Calculated properties

According to r2SCAN meta-GGA, monoclinic lithium niobium oxide Li<sub>3</sub>NbO<sub>4</sub> (space group P2/c) has an anodic limit vs. Li of 3.50 V, a theoretical Li capacity of the first oxidation plateau of 302 mAh/g and a Li capacity of the first reduction step of 60 mAh/g.
At the r2SCAN meta-GGA level, tetragonal LiBO<sub>2</sub> shows an anodic limit vs. Li of 3.67 V, an onset voltage of reduction relative to lithium of 1.09 V, a theoretical Li capacity of the first oxidation plateau of 308 mAh/g and a Li capacity of the first reduction step of 507 mAh/g.
At the r2SCAN+U level, orthorhombic Li<sub>2</sub>VO<sub>2</sub>(AsO<sub>4</sub>) (space group Pna2<sub>1</sub>) (remark: the crystal is unstable) shows an anodic limit vs. Li of 3.99 V and an onset voltage of reduction relative to lithium of 4.00 V.
According to r2SCAN+U, monoclinic Li<sub>2</sub>V<sub>2</sub>O<sub>5</sub>(SO<sub>4</sub>) (space group Cc) (remark: the crystal is unstable) has an anodic limit vs. Li of 4.13 V and an onset voltage of reduction relative to lithium of 4.53 V.
At the r2SCAN+U level, orthorhombic LiVO(PO<sub>4</sub>) shows an anodic limit vs. Li of 3.89 V, an onset voltage of reduction relative to lithium of 2.90 V, a theoretical Li capacity of the first oxidation plateau of 159 mAh/g and a Li capacity of the first reduction step of 127 mAh/g.
According to r2SCAN meta-GGA, triclinic lithium cobalt tungsten oxide Li<sub>2</sub>CoW<sub>2</sub>O<sub>8</sub> (space group P-1) has an anodic limit vs. Li of 3.15 V, an onset voltage of reduction relative to lithium of 2.48 V, a theoretical Li capacity of the first oxidation plateau of 31 mAh/g and a Li capacity of the first reduction step of 94 mAh/g.